gaseous CCl3I, name: trichloroiodomethane; r²SCAN-D4//ωB97X-D3(BJ) (remark: this method's mean absolute error is over its lab check's limit); vertical ionisation energy (VIE) 9.56 eV
bixbyite In2O3, Ag substituting for In, C2-symmetric In site, neutral, 1e20 defects/cm³; HSE06 (partly with r²SCAN force constants) + T-matrix and Boltzmann transport (remark: the same calculation in r2SCAN missed its lab check; the change in the bonds probably reaches beyond the atoms calculated); 200 K lattice thermal conductivity 20.3 W/(m K); 400 K lattice thermal conductivity 8.94 W/(m K); 600 K lattice thermal conductivity 6.05 W/(m K)
aqueous cleavage of the Hf-O bond of Hf(OH)3-OZr(OH)3 (a cluster model of doped or mixed HfO2) by OH⁻, 3 further explicit waters, etchant at 1 mol/L, hydrolysis; PBE0-D3(BJ)/SMD//B3LYP-D4 (remark: this method missed its lab check; the change with temperature is unreliable; the metal has fewer neighbors than in many solids, so may react far more easily than its film; the metal may hold too few waters; ωB97M-V's barriers on metals are below measured ones; forms with a further bridge, which can be much lower, were left out); base-10 logarithm of the per-bond Eyring rate in s⁻¹ at 80 °C and an etchant concentration of 1 mol L⁻¹ 6.1
low-density amorphous structure of InGaZnO4 at 5.53 grams per cubic centimetre, O atom (bonded to 2 Ga and 1 Zn; 3.79 Å from the defect) at interstitial H (charge +1; as a hydroxyl; nearest metals Zn at 2.5 Å, Ga at 2.5 Å, Zn at 2.5 Å, Ga at 2.7 Å and Zn at 3.0 Å); r²SCAN (remark: not checked against measurements; a learned potential made the glass; without the cell's charged background, about 0.2 eV higher per unit of positive charge; with the core hole its sign may differ); initial-state O 1s core-level shift (CLS) from the mean O binding energy in the defect-free film 0.70 eV; initial-state O 1s core-level shift (CLS) from the same atom's binding energy in the pristine structure 0.38 eV
β-Si3N4(0001) surface terminated with 6.0 OH nm⁻² and 6.0 NH nm⁻², HfCl4 adsorbed, 1.50 nm² cell; transition-state theory on rev-vdW-DF2//r²SCAN+rVV10 (remark: not checked against measurements; includes a surface proton's move; the slab has a lower form); Arrhenius parameter Ea of molecular desorption at 250 °C 1.14 eV; common logarithm of k_des in s⁻¹ for the molecularly adsorbed species leaving intact at 150 °C 3.7; common logarithm of k_des in s⁻¹ for the molecularly adsorbed species leaving intact at 250 °C 6.3; common logarithm of k_des in s⁻¹ for the molecularly adsorbed species leaving intact at 350 °C 8.0; common logarithm of k_des in s⁻¹ for the molecularly adsorbed species leaving intact at 450 °C 9.3
monoclinic HfO2 (P21/c), Te on O's site, on the O site with 4 Hf neighbours at a mean 2.20 Å, net spin 1 μB at charge +3 and 0 μB at charge +2, in a metastable form at charge +2; HSE (remark: it has rearranged away from the named sites; one charge is never the lowest (negative U)); configuration-coordinate difference ΔQ between the q = +3 and q = +2 equilibrium geometries 3.46 amu^½ Å; maximum atomic displacement between charge states +3 and +2 0.25 Å
amorphous oxide with a metal composition of In:Ga:Zn = 1:4:1, 102 O atoms, defect-free, quenched sample 2; LAK on r²SCAN geometries (remark: such values missed their lab check; a learned potential made the glass); mean abs(C_Q) of O-17 over all sites 4.20 MHz; mean absolute ¹⁷O quadrupolar coupling constant C_Q over the 74 sites coordinated by 3 metal atoms 4.69 MHz; mean absolute ¹⁷O quadrupolar coupling constant C_Q over the 27 sites coordinated by 4 metal atoms 2.82 MHz
gaseous InCl(OiPr), name: chloro(isopropoxo)indium; r²SCAN-D4//ωB97X-D3(BJ) (remark: not checked against measurements); vertical ionisation energy (VIE) 8.27 eV; VEA 2.12 eV; adiabatic electron affinity 2.83 eV; negative-ion vertical detachment energy 3.22 eV
Ru (P63/mmc), aluminum impurity atom on the (0001) facet, unreconstructed, with the A step (close-packed, with a square microfacet), on the vicinal (01-19) surface with terraces 10.5 Å wide on average, between A and B steps in turn, one Al per 8.1 Å of step, with Al as an adatom on the terrace, in an hcp hollow; GGA-PBEsol (remark: converged only to about 0.04 eV); work function change relative to the clean surface -0.22 eV
t-phase ZrO2 (space group P42/nmc) with 6.25 cation% Ce, clamped to the polar phase's (111) plane at -1% biaxial strain, in its own lowest orientation, one quasi-random Zr30Ce2O64 cell; HSE06 on r²SCAN+rVV10 geometries (remark: not checked against measurements); energy of the highest filled state with respect to the polar Pca2_1 film's, with the anions as the alignment reference -0.20 eV; conduction band edge relative to that of the polar Pca21 film, with levels aligned at the anions 0.09 eV
Si(100)-(2×1), with one H on each dimer atom, reaction [C4H9O3P]H* + HfCl4 → [C4H9O3P]HfCl3* + HCl at a full inhibitor layer of butylphosphonic acid (bound by BuPO3H2 + H* → PC4H10O3* + H2; 5.1 per nm²), 1.18 nm² cell; r²SCAN+rVV10 (remark: not checked against measurements; from a constrained structure, not a true saddle; the products lie above the transition state); TS energy relative to separated reactants 1.36 eV
OH-terminated SiO2(101) (α-cristobalite, single silanols, 4.9 OH nm⁻²), etch step (*O)3SiF + H2S(g) → (*O)2SiF(SH) + *OH (H2S breaking the Si-O back bond), 1.63 nm² cell; HSE06-D3(BJ)//r²SCAN+rVV10 with a CCSD(T) cluster correction (remark: r2SCAN+rVV10 missed its lab check on barriers); reaction barrier measured from the adsorbed initial state 2.21 eV; barrier height relative to the separated reactants 1.72 eV; backward barrier 0.45 eV
polar o-Hf0.5Zr0.5O2 with 9.38% of the cations replaced by Ni and 4.69% of the O sites left vacant as compensation, stress-free, one quasi-random Zr15Hf14Ni3O61 cell, single domain, axis 1 the long one and 3 along the polarization as counted from fluorite; r²SCAN (remark: not checked against measurements); elastic stiffness coefficient c44 (Voigt notation) 64 GPa; elastic stiffness coefficient c55 (Voigt notation) 66 GPa; elastic stiffness coefficient c66 (Voigt notation) 84 GPa
α-SnO, Pt substituting for Sn, in the growth that favours it most, with chemical potentials relative to the elements of -1.37 eV for Pt and 0 eV for Sn; r²SCAN+rVV10 with HSE06 band edges (remark: an unsure finite-size correction; not checked against measurements); energy of formation for net charge 0 with the electron chemical potential at the VBM 4.30 eV; defect formation enthalpy with the Fermi energy at midgap 4.30 eV
P21/c monoclinic phase of ZrO2 with Y dopants at 12.5% of cation sites and charge-neutralizing O vacancies at 3.12% of sites, stress-free, one quasi-random Zr28Y4O62 cell; GGA-PBEsol; pseudocubic short-axis length 5.175 Å; intermediate-length cell edge in the pseudocubic setting 5.222 Å; longest pseudocubic lattice parameter 5.324 Å
pristine GaAs(110), Cl atom (in Cl3Hf; bonded to Hf; one of 3 alike) of the adsorbed product of the step HfCl4 → HfCl3* + Cl*, coverage 0.74 per nm²; r²SCAN on r²SCAN+rVV10 geometries (remark: the product may have lower forms); Bader atomic charge q(Cl) in the electronic ground state -0.60 e; Bader charge on core-ionised Cl, counting the hole's positive charge 0.05 e; gain in QTAIM electron population of the adsorbate due to the core hole (exaggerates the charge transfer) 0.29; peak-to-peak variation of the initial-state chlorine 2p3/2 shift among like atoms 0.36 eV